CaTi2WO8 (space group C2/m), (110) surface, 14.1 Å film
functional: DFT-LDA
calculated lowest direct bandgap: 2.232 eV

β-yttrium disilicate, Re replacing Si (Re(Si)), site fraction 1/6
functional: HSE06 hybrid DFT
substitution energy E_sub: 7.22 eV

rhombohedral TiCuAl₅ (space group #160)
functional: HSEsol
mean density of states in a window of roughly ±0.4 eV centred on E_F: 0.473 states/eV per atom

ZrNiBi (space group Cmcm), sheet, 1 layer
functional: r2SCAN+rVV10
formation enthalpy: -0.35 eV atom⁻¹

cubic WMnFeAl (space group #216)
functional: r2SCAN meta-GGA
formation enthalpy: -0.10 eV atom⁻¹

monoclinic CaP₄ (space group #14), (010) slab, 5.2-Å-thick slab
functional: vdW-DF3-opt2
remark: doubtful: it includes the strain energy of another functional's geometry
γ_surf: 0.82 J/m2

tetragonal Ti₂Nb₂CN₃ (space group #99), P replacing N (P(N)) (site 3 of 3), site fraction 1/12
functional: HSE06 hybrid DFT
remark: doubtful: the cell isn't fully relaxed
substitution energy E_sub: 3.61 eV

TaNb3Fe4Co4Ga4 (space group P-43m)
functional: DFT (PBEsol)
mean density of states in a window of roughly ±0.4 eV centred on E_F: 0.647 states/eV per atom
degree of spin polarisation around E_F: 49.73 %
maximum local spin moment: 0.571 μB
MAE (positive for easy axis): 0.000 meV atom⁻¹
uniaxial magnetocrystalline anisotropy constant K_u (positive for easy axis): 0.000 MJ/m³
element-resolved orbital moment for the most magnetic element: 0.014 μB

Mn5Al (space group Cmmm), neutral Mn vacancy (site 2 of 3), 36-atom cell
functional: DFT (PBEsol)
remark: doubtful
mean density of states in a window of roughly ±0.4 eV centred on E_F: 1.142 states/eV per atom
degree of spin polarisation around E_F: 31.27 %
total spin moment per cell: 15.42 μB
maximum local spin moment: 2.510 μB

Ca3CuN2O (space group P4/mmm), (110) surface, 7.4 Å film
functional: r2SCAN meta-GGA
mean distance to the closest neighbouring atom: 2.097 Å
film thickness (nucleus to nucleus): 5.065 Å
smallest interatomic separation: 1.794 Å

MoPt2Si2Ge (space group Pmc21), (110) surface, 9.8 Å film
functional: TM
WF: 4.75 eV

Ni (space group R-3m), neutral H interstitial, 27-atom cell
functional: LDA (VWN)
mean density of states in a window of roughly ±0.4 eV centred on E_F: 1.582 states/eV per atom
degree of spin polarisation around E_F: -63.39 %
maximum local spin moment: 0.661 μB

cubic TaZn₇ (space group #225), neutral Zn vacancy (V(Zn)) (next to 2 Ta and 10 Zn), 32-atom supercell
functional: r2SCAN+rVV10
mean density of states in a window of roughly ±0.4 eV centred on E_F: 0.342 states/eV per atom

orthorhombic W₂MoVO₈ (space group #35), (010) slab, 10.2-Å-thick slab
functional: DFT (PBEsol)
remark: doubtful
γ_surf: 1.49 J/m2

tetragonal Nb₅Cr₄Fe (space group #123), (110) slab, 8.6-Å-thick slab
functional: r2SCAN meta-GGA
magnetic moment per atom: 0.65 μB/atom

rhombohedral rubidium tin trichloride (RbSnCl₃) (space group #148), neutral Rb vacancy (V(Rb)), 30-atom supercell
functional: r2SCAN meta-GGA
total spin moment per cell: 1 μB
maximum local spin moment: 0.134 μB

tetragonal Zr₂Ti₂GeSi (space group #99), Ga replacing Si (Ga(Si)), site fraction 1/4
functional: DFT (PBEsol)
mean density of states in a window of roughly ±0.4 eV centred on E_F: 0.866 states/eV per atom

Ag2SnSiTe4 (space group Fmm2), neutral Ag-on-Sn antisite, 32-atom cell, from the pure elements
functional: r2SCAN meta-GGA
E_f: 0.26 eV

Pt6Cu5Al (space group C2/m), Co substituting for Cu (site 3 of 3), 1 in 15
functional: optB88-vdW
mean density of states in a window of roughly ±0.4 eV centred on E_F: 0.632 states/eV per atom
degree of spin polarisation around E_F: -14.34 %
total spin moment per cell: 2.562 μB
maximum local spin moment: 1.799 μB

tetragonal V₂Pd₅Au (space group #139)
functional: DFT (PBEsol)
remark: not the ground state
calculated band gap: 0.00 eV

Sc5TiIn6 (space group Immm), (001) surface, 6.6 Å film
functional: vdW-DF
magnetic moment per atom: 0.21 μB/atom

monoclinic TaW₄Mo (space group #11), neutral antisite W on the Mo sublattice (W(Mo)), 24-atom supercell, elemental reference states
functional: HSE06 hybrid DFT
remark: doubtful: it includes the strain energy of another functional's geometry
E_f: 0.12 eV

monoclinic SrCa₃Ag₈ (space group #5)
functional: r2SCAN meta-GGA
V/N: 23.7 Å^3/atom

Sr2Ag2Ge, (010) film, about 12 Å thick (on the ordered crystal's own axes), with Cd for the outermost Ag
functional: r2SCAN meta-GGA
mean density of states in a window of roughly ±0.2 eV centred on E_F: 0.385 states/eV per atom